{"formula": "2H-WSe2", "case": "Sb at the W position", "xc": "hybrid DFT (HSE06)", "remark": "this method missed its lab check", "highest stable charge state [e]": 0.00}
{"formula": "AlSb", "sg": "F-43m", "case": "interstitial W", "xc": "r²SCAN+rVV10 with HSE06 band edges", "remark": "a lower state may be missing; a charge may not be stable", "highest stable charge state [e]": 2, "lower end of the stable charge-state range [e]": -1}
{"formula": "ferroelectric orthorhombic HfO2", "case": "Ca at the Hf position", "xc": "r²SCAN with HSE06 band edges", "remark": "a further charge may be stable", "highest stable charge state [e]": 0.00, "lower end of the stable charge-state range [e]": -2}
{"formula": "h-BN", "sg": "P63/mmc", "case": "Mg on B's site", "xc": "r²SCAN+rVV10 with HSE06 band edges", "remark": "this method missed its lab check", "highest stable charge state [e]": 1, "lower end of the stable charge-state range [e]": -1}
{"formula": "α-As2Te3", "case": "Si interstitial", "xc": "hybrid DFT (HSE06)", "remark": "a lower state may be missing; a further charge may be stable; a charge may not be stable; this method missed its lab check", "highest stable charge state [e]": 4}
{"formula": "alpha-AlF3", "case": "Cr interstitial", "xc": "hybrid DFT (HSE06)", "remark": "a lower state may be missing; the guest may have taken a host atom's site; this method missed its lab check", "highest stable charge state [e]": 3}
{"formula": "As2Se3", "sg": "C2/m", "case": "Mg on As's site, on the 4i site with 6 Se neighbours at a mean 2.68 Å", "xc": "hybrid DFT (HSE06)", "remark": "a charge may not be stable; a further charge may be stable; this method missed its lab check", "highest stable charge state [e]": 1, "lower end of the stable charge-state range [e]": -1}
{"formula": "anosovite-type Ta3N5", "case": "Cl interstitial", "xc": "DD-RSH-CAM", "remark": "a lower state may be missing; this method missed its lab check", "highest stable charge state [e]": 1, "lower end of the stable charge-state range [e]": -1}
{"formula": "Al3YN4", "sg": "Cm", "case": "Zr at the Al position, chemically ordered alloy, 2a site, 4 N neighbors, mean bond length 1.95 Å", "xc": "hybrid DFT (HSE06)", "remark": "a further charge may be stable; this method missed its lab check", "highest stable charge state [e]": 1, "lower end of the stable charge-state range [e]": 0.00}
{"formula": "CuAu-ordered Ga0.5Al0.5As", "sg": "P-4m2", "case": "P at the Ga position, ordered phase of the alloy", "xc": "r²SCAN with HSE06 band edges", "highest stable charge state [e]": 2, "lower end of the stable charge-state range [e]": -1}
{"formula": "InP", "case": "Be at the In position", "xc": "hybrid DFT (HSE06)", "remark": "not checked against measurements", "highest stable charge state [e]": 0.00, "lower end of the stable charge-state range [e]": -1}
{"formula": "cubic Dy2O3", "case": "As at the Dy position, at the 8a Wyckoff position with 6 O nearest neighbours, average distance 2.28 Å", "xc": "DD-RSH-CAM", "highest stable charge state [e]": 2, "lower end of the stable charge-state range [e]": -2}
{"formula": "rhombohedral Sb2Te3", "sg": "R-3m", "case": "Ge on Te's site, on the 6c site with 3 Sb neighbours at a mean 3.00 Å", "xc": "DD-RSH-CAM", "remark": "a further charge may be stable; this method missed its lab check", "highest stable charge state [e]": 0.00, "lower end of the stable charge-state range [e]": -2}
{"formula": "α-Al2O3", "case": "vanadium at the Al position", "xc": "r²SCAN with HSE06 band edges", "remark": "a further charge may be stable; this method missed its lab check", "highest stable charge state [e]": 2, "lower end of the stable charge-state range [e]": -1}
{"formula": "3R-InSe", "case": "F interstitial", "xc": "r²SCAN+rVV10 with HSE06 band edges", "remark": "a lower state may be missing", "highest stable charge state [e]": 0.00, "lower end of the stable charge-state range [e]": -1}
{"formula": "ZnTe", "sg": "F-43m", "case": "interstitial N", "xc": "r²SCAN+rVV10 with HSE06 band edges", "remark": "a lower state may be missing", "highest stable charge state [e]": 1}
{"formula": "Si", "case": "substitutional Bi", "xc": "hybrid DFT (HSE06)", "remark": "a further charge may be stable; this method missed its lab check", "highest stable charge state [e]": 1, "lower end of the stable charge-state range [e]": 0.00}
{"formula": "cuprite (Cu2O)", "case": "Sr at the Cu position", "xc": "hybrid DFT (HSE06)", "remark": "a further charge may be stable; this method missed its lab check", "highest stable charge state [e]": 1, "lower end of the stable charge-state range [e]": 0.00}
{"formula": "tetragonal TiPbO3", "sg": "P4mm", "case": "Si at the Pb position", "xc": "DD-RSH-CAM", "highest stable charge state [e]": 2}
{"formula": "zinc-blende CdS", "sg": "F-43m", "case": "Cl at the S position", "xc": "DD-RSH-CAM", "remark": "this method missed its lab check", "highest stable charge state [e]": 1, "lower end of the stable charge-state range [e]": 0.00}
{"formula": "extra W atom at an interstitial site inside free-standing Janus monolayer WSSe in the 2H phase", "xc": "dielectric-dependent range-separated hybrid r²SCAN", "remark": "a further charge may be stable", "most positive stable charge state [e]": 1, "lowest accessible stable charge state q [e]": -2}
{"formula": "α-SnO", "sg": "P4/nmm", "case": "Br on O's site", "xc": "r²SCAN+rVV10 with HSE06 band edges", "remark": "this method missed its lab check", "highest stable charge state [e]": 1, "lower end of the stable charge-state range [e]": 0.00}
{"formula": "GaAl7N8", "sg": "Cm", "case": "Cr on Ga's site, an ordered alloy", "xc": "hybrid DFT (HSE06)", "remark": "a charge may not be stable; this method missed its lab check", "highest stable charge state [e]": 2, "lower end of the stable charge-state range [e]": -2}
{"formula": "MgO", "sg": "Fm-3m", "case": "interstitial Li", "xc": "hybrid DFT (HSE06)", "remark": "a lower state may be missing; this method missed its lab check", "highest stable charge state [e]": 1, "lower end of the stable charge-state range [e]": 0.00}